Calculated properties

Al5Ni, slab cut parallel to the (110) plane, ~8 Å thick, outermost Al replaced by Ti by DFT (PBEsol) -> electron work function 4.25 eV
ordered InCl0.6I0.4 [C2/m] by DFT-LDA -> electron effective mass 0.29 mₑ